First-principles data

According to MS2, tetragonal AuInGeSe4 (I-4) (lattice parameters set to AgInGeSe4 values) has an average electron effective mass of 0.11 mₑ.
Measurements on unstrained SiC (3C, F-43m) find a smallest direct gap of 5.8 eV (X5v-X1c critical point transition, assigned with band calculation, reflectivity). At the B1WC level, SiC (P3m1) (-1% uniaxial strain along [1-100]) shows a calculated lowest direct bandgap of 3.884 eV and a median energy of optical excitations of 8.700 eV.